Calculated properties

Compound; Symmetry; System; Theory; Mean distance from Sc to its 13 nearest neighbours [Å]; Mean distance from Lu to its 13 nearest neighbours [Å]
LuScNi₂Al₄; C2/m, monoclinic; (2+2) SL; r2SCAN; 3.012; 3.033